Calculated properties

orthorhombic CoCuInBi(010) surface in Pmc2_1, d_slab = 11.0 Å by r²SCAN -> density of states N(E) averaged over approximately EF ± 0.2 eV 0.697 states/eV per atom
rhombohedral LaNi2Ga(11-20) surface in R-3m, d_slab = 12.4 Å by r²SCAN -> density of states N(E) averaged over approximately EF ± 0.2 eV 0.655 states/eV per atom
cubic NiCuZnAl(110) surface in F-43m, d_slab = 6.1 Å by DFT-LDA -> density of states N(E) averaged over approximately EF ± 0.2 eV 0.418 states/eV per atom
WC-type HfS in P-6m2, (11-20) surface, 10.1 Å film by r²SCAN -> density of states N(E) averaged over approximately EF ± 0.2 eV 0.658 states/eV per atom
orthorhombic FeZn2(001) surface in Cmcm, d_slab = 6.3 Å by r²SCAN -> density of states N(E) averaged over approximately EF ± 0.2 eV 0.560 states/eV per atom, maximum local spin moment 2.991 μB
hexagonal NiCu in P6_3/mmc by DFT-LDA -> density of states N(E) averaged over approximately EF ± 0.2 eV 0.890 states/eV per atom, ⟨vF⟩ 3.210 10⁵ m/s
D019 WIr3(0001) surface in P6_3/mmc, d_slab = 6.6 Å by optB88-vdW -> density of states N(E) averaged over approximately EF ± 0.2 eV 0.683 states/eV per atom
La2Rh3Ge in P63/mmc, (10-10) surface, 9.7 Å film by r²SCAN -> density of states N(E) averaged over approximately EF ± 0.2 eV 0.664 states/eV per atom
cubic MnFeAs in F-43m by GGA-PBEsol -> density of states N(E) averaged over approximately EF ± 0.2 eV 0.880 states/eV per atom, ⟨vF⟩ 1.631 10⁵ m/s, spin polarization near the Fermi level 99.98 %, VRH shear modulus G 72.93 GPa, VRH Young's modulus 191.5 GPa, elastic stiffness coefficient c11 259.5 GPa
Hf2NbTe6 in C2/m, sheet, 2 layers by r²SCAN -> density of states N(E) averaged over approximately EF ± 0.2 eV 0.462 states/eV per atom
HP-LaPdSn(10-10) surface, d_slab = 6.6 Å by r2SCAN+SOC (remark: doubtful) -> density of states N(E) averaged over approximately EF ± 0.2 eV 0.687 states/eV per atom
rhombohedral TiHf2NbC4(11-20) surface in R3m, d_slab = 6.4 Å by HSE -> density of states N(E) averaged over approximately EF ± 0.2 eV 0.316 states/eV per atom
tetragonal Ni4InSn6(001) surface in I-42m, d_slab = 9.4 Å by optB86b-vdW -> density of states N(E) averaged over approximately EF ± 0.2 eV 0.580 states/eV per atom
monoclinic W5Mo(100) surface in C2/m, d_slab = 4.7 Å by optB88-vdW -> density of states N(E) averaged over approximately EF ± 0.2 eV 1.621 states/eV per atom
monoclinic Ga2AsSb in P2_1 by BEEF-vdW -> density of states N(E) averaged over approximately EF ± 0.2 eV 0.392 states/eV per atom
AgCu5 in Amm2, (010) surface, 5.3 Å film by GGA-PBEsol (remark: doubtful) -> density of states N(E) averaged over approximately EF ± 0.2 eV 0.408 states/eV per atom
Tb2BiO2 in I4/mmm by r2SCAN+SOC -> density of states N(E) averaged over approximately EF ± 0.2 eV 1.268 states/eV per atom, maximum local spin moment 5.760 μB, max. abs. orbital moment on a single atom 0.224 μB
MgRuGa in Amm2, (100) surface, 6.3 Å film by HISS -> density of states N(E) averaged over approximately EF ± 0.2 eV 0.490 states/eV per atom
tetragonal Ti5Fe4Rh(110) surface in P4/mmm, d_slab = 4.2 Å by GGA-PBEsol -> density of states N(E) averaged over approximately EF ± 0.2 eV 1.007 states/eV per atom, maximum local spin moment 0.000 μB
tetragonal La2Ir2Pt2P3(100) surface in I-4m2, d_slab = 8.2 Å by HISS -> density of states N(E) averaged over approximately EF ± 0.2 eV 0.349 states/eV per atom
trigonal Ba2YS3(11-20) surface in P-3m1, d_slab = 12.5 Å by r²SCAN -> density of states N(E) averaged over approximately EF ± 0.2 eV 0.421 states/eV per atom
monoclinic Mg2Au9(001) surface in C2/m, d_slab = 12.4 Å by GGA-PBEsol -> density of states N(E) averaged over approximately EF ± 0.2 eV 0.310 states/eV per atom
Pd8Au3, (100)-oriented slab, slab thickness ca. 8 Å, Miller indices {510} in the underlying cubic lattice, Ni substitution at the outermost Pd positions by r²SCAN -> density of states N(E) averaged over approximately EF ± 0.2 eV 0.936 states/eV per atom, spin polarization near the Fermi level -24.45 %, maximum local spin moment 1.288 μB
tetragonal LaPd4In2(101) surface in I4/mmm, d_slab = 13.1 Å by r²SCAN -> density of states N(E) averaged over approximately EF ± 0.2 eV 0.451 states/eV per atom